First-principles data

B2GP-PLYP-D3(BJ)//ωB97X-D3(BJ) gives the gas-phase dissociative ionization e⁻ + InMe2(NH2) → InMe2 + NH2⁺ + 2 e⁻ (remark: not checked against measurements) an Eth (thermochemical, 0 K) of 14.33 eV.